Computed values

Mo(110)-(2×1) with 0.5 ML of O in threefold hollow sites, Ta atom (in C8H24N4Ta; bonded to 4 N, and to 2 O of the surface) of reacted Ta(NMe2)5 (split into C8H24N4Ta (on Mo and O) and C2H6N (on Mo)), areal coverage of 0.89 per square nanometer by r²SCAN+rVV10 (remark: other products may be lower) -> distance from Ta to its nearest bonded N neighbour 2.01 angstrom, longest Ta–N bond 2.24 angstrom, minimum adsorbate–substrate bond length d(Ta–O) 2.18 angstrom, maximum Ta–O bond distance to the substrate 2.19 angstrom, perpendicular height above the outermost heavy atom of the adsorbate-free substrate 2.1 angstrom
adsorbate-free (111) surface of CoSi2 with Si/Co/Si as its top three atomic layers, N atom (bonded to 2 C and Si, and to Si of the surface; one of 2 alike) of intact adsorbed SiH2(NMe2)2, areal coverage of 0.91 per square nanometer by PBEsol ΔSCF on r²SCAN+rVV10 geometries (remark: its lab check passed, but had no case like this; partly dissociated, with a bond stretched by over 18%) -> N 1s binding energy (referenced to the Fermi level, calibrated to one measured line) 398.88 eV
gas-phase dissociative ionization e⁻ + AlCl(OSiMe3) → Al(OSiMe3) + Cl⁺ + 2 e⁻ by r²SCAN-D4//ωB97X-D3(BJ) (remark: not checked against measurements) -> thermodynamic energy threshold E_thr at 0 K 16.33 eV
gaseous WF6(NMe3)⁻, doublet, in loosely held pieces, anion of: hexafluoro(trimethylamine)tungsten by ωB97X-D3(BJ) -> E_ZPE 3.628 eV
pristine rhodium (111) substrate, Cl atom (bonded to 3 Rh of the surface) of reacted SiCl4 (split into Cl3Si (on Rh) and Cl (on Rh)), areal coverage of 1.01 per square nanometer by r²SCAN ΔSCF on r²SCAN+rVV10 geometries (remark: its lab check passed, but had no case like this; other products may be lower) -> Cl 2p3/2 binding energy (referenced to the Fermi level, calibrated to one measured line) 198.63 eV
hydrogen interstitial (H_i) in amorphous In-Ga oxide with In:Ga = 1:5, charge +1, H bonded to an O whose Ga neighbours lie at 1.89 and 1.89 Å, next O at 1.59 Å from the H by r2SCAN (remark: a learned potential made the glass; this method's wavenumbers just missed their lab check) -> ω(O-H), harmonic stretch 2726 cm^-1, r(O–H) 1.017 angstrom, Bader charge of H 0.65 e
Si–Br bond scission via acid hydrolysis with H3O⁺(aq) in the post-halogen-etch silicon model cluster SiH2(SiH3)–Br, 3 additional explicit H₂O, etchant at 1 mol L⁻¹, associative reaction path by B3LYP-D4/C-PCM (remark: this method missed its lab check; rough, as its top isn't a saddle; probably too high, as the hydronium must stay beside the bond) -> free energy difference at 25 °C between the two points that fix the ωB97M-V barrier (upper minus lower) 58.4 kJ mol⁻¹
methylated silica glass (SiCOH) with three Si atoms per methyl group (simulation cell Si30C10O55H30), reaction Si-CH3 + H2 → Si-H + CH4 of one molecule with one Si-CH3 bond, scission of a representative 1.84 Å bond, with 3 O and 1 C around the attacked silicon and 3 H and 1 Si around the leaving carbon, whose other bonds lie 111°, 111° and 111° from it by PBE0-D3(BJ) on r²SCAN+rVV10 geometries (remark: the same calculation in r2SCAN+rVV10 missed its lab check on reaction energies; the glass is a bond-switching model) -> reaction energy E_rxn (w.r.t. the isolated molecule and bare glass, by-product outgassed, negative if downhill) 0.01 eV